[PBE] ZrPtSi (Pnma): G_Hill = 101.7 GPa, Young's modulus E in the Hill approximation = 257.5 GPa
[MACE-MPA-0 (machine-learned potential)] BaSrHf2O6 (Fm-3m): G_Hill = 98.66 GPa, Young's modulus E in the Hill approximation = 246.1 GPa, single-crystal elastic constant C11 = 316.9 GPa, single-crystal elastic constant C12 = 84.76 GPa, single-crystal elastic constant C44 = 88.49 GPa, VRH Poisson's ratio = 0.247